When PdPtCuSb [F4̄3m, No. 216] is calculated with DFT-r2SCAN, the average Pd Bader charge is -0.27 e, the average Pt Bader charge is -0.75 e, the average Cu Bader charge is 0.31 e and the average Sb Bader charge is 0.71 e. When NaPtPS₄ [I4/mcm, No. 140] is calculated with DFT-r2SCAN, the average electron effective mass is 0.63 m_e. When LuNi₅Sn [Pnma, No. 62] is calculated with DFT-r2SCAN, the total ms (with SOC) is 1.09 μB per formula unit. We ran r²SCAN+rVV10 on BeCN₂ [Cm, No. 8] and found that its average electron effective mass is 1.10 m_e. We ran DFT-r2SCAN on Ba2Pd3ZnGa4 [P-4m2] and found that its elastic constant C11 is 103 GPa, its elastic constant C12 is 46.1 GPa, its elastic constant C13 is 60.4 GPa, its elastic constant C33 is 82.5 GPa, its elastic constant C44 is 24.6 GPa and its elastic constant C66 is 1.9 GPa. When Zr₄PdAg [P4/mmm, No. 123] is calculated with DFT-r2SCAN, the worst-axis ρ0λ is 30.6 ×10⁻¹⁶ Ω m². When Fe4CoGa2 [R-3m] is calculated with DFT-r2SCAN, the d ln M/d ln V is 0.85 and the bulk modulus (K) is 151 GPa. We ran DFT-r2SCAN on NiRuP [F-43m] and found that its CIELAB lightness is 79, its CIELAB a* is -2, its CIE b* is 10 and its chroma (C*ab) is 10. We ran DFT-r2SCAN on SmCoIn₅ [P4/mmm, No. 123] and found that its elastic constant C11 is 138 GPa, its elastic constant C12 is 42.7 GPa, its elastic constant C13 is 45.7 GPa, its elastic constant C33 is 138 GPa, its elastic constant C44 is 36.3 GPa and its elastic constant C66 is 47.2 GPa. When Hg₂CdSeS₂ [Cmc2₁, No. 36] is calculated with r²SCAN+rVV10, the b-axis electron effective mass is 0.046 m_e, the me* along c is 0.048 m_e and the me* along a is 0.050 m_e. When Cr₂FeIr₆ [Fmmm, No. 69] is calculated with DFT-r2SCAN, the minimum Cr–Ir interatomic distance is 2.63 Å and the minimum Fe–Ir interatomic distance is 2.64 Å. When InS [Immm] is calculated with r²SCAN+rVV10, the me* (DOS) is 0.52 m_e, the effective DOS Nc (T = 300 K) is 9.3e+18 cm⁻³, the energy distance from the lowest conduction band to the next is 1.67 eV, the hole effective mass mh* is 0.50 m_e, the hole DOS effective mass is 3.5 m_e and the valence band effective density of states Nv at room temperature is 1.6e+20 cm⁻³. When YCuSb₂ [P4/nmm, No. 129] is calculated with DFT-r2SCAN, the average Y Bader charge is 1.68 e, the average Cu Bader charge is -0.10 e and the average Sb Bader charge is -0.79 e. When Rb₂CeS₂Cl₂ [I4/mmm, No. 139] is calculated with r²SCAN+rVV10 shifted to the HSE06 gap, the calculated absorption onset relative to the band gap is 0.12 eV, the photon energy at which the direct absorption coefficient reaches 10 μm⁻¹ is 2.76 eV, the coefficient of direct absorption for 589 nm light is 5.4 per μm and the ideal solar conversion efficiency of a 0.5 micron thick PV cell without phonon-assisted absorption is 28.9 %. When plattnerite (plumbic oxide) is calculated with DFT-r2SCAN, the real relative permittivity (n² − k²) at 633 nm is 5.7 and the dielectric loss factor ε″ at 633 nm wavelength is 2.8. We ran DFT-r2SCAN on CaMg₂Ga₁₀ [Fmmm, No. 69] and found that its average Ca Bader charge is 1.40 e, its average Mg Bader charge is 1.52 e and its average Ga Bader charge is -0.44 e. When BaLa₅S₆ [C2/m, No. 12] is calculated with r²SCAN+rVV10, the centre of gravity of the occupied S 3p states with respect to the Fermi energy is -4.50 eV. When Cu₈Al₂Ge [C2/m, No. 12] is calculated with DFT-r2SCAN, the R(450 nm) is 58 %, the R(550 nm) is 60 %, the R(633 nm) is 69 % and the R(650 nm) is 70 %. When MnWF6 [R-3] is calculated with r²SCAN+U, the energy above hull (E_hull) is 0.0 meV atom⁻¹ and the crystal density is 5.11 g/cc. When MgPtAg [C2/m, No. 12] is calculated with DFT-r2SCAN, the real relative permittivity (n² − k²) at 633 nm is -9.9 and the dielectric loss factor ε″ at 633 nm wavelength is 14. We ran DFT-r2SCAN on K2Zn2TeO6 [C2/m] and found that its number of 5p electrons per tellurium atom in filled states is 1.3, its DOS-weighted average of E − E_VBM over occupied Te 5p states is -5.24 eV, its number of 2p electrons per oxygen atom in filled states is 5.2 and its DOS-weighted average of E − E_VBM over occupied O 2p states is -2.49 eV. We ran r²SCAN+rVV10 on Cs₅AgO₂Se [P4/mmm, No. 123] and found that its B/G ratio is 2.71, its longitudinal wave speed cL is 2.76 km/s, its transverse sound velocity is 1.37 km/s, its average sound velocity is 1.54 km/s, its θD is 138 K and its glass limit of κ_lat is 0.28 W/mK. When K₂NaIrBr₆ [R3̄, No. 148] is calculated with r²SCAN+rVV10, the energy spacing of the two uppermost valence bands is 0.06 eV. When RuRhGaGe [F-43m] is calculated with DFT-r2SCAN, the number of 4d electrons per ruthenium atom in filled states is 7.6, the centre of gravity of the occupied Ru 4d states with respect to the Fermi energy is -2.92 eV, the number of 4d electrons per rhodium atom in filled states is 8.4, the centre of gravity of the occupied Rh 4d states with respect to the Fermi energy is -3.53 eV, the number of 4s electrons per gallium atom in filled states is 1.0 and the centre of gravity of the occupied Ga 4s states with respect to the Fermi energy is -8.10 eV.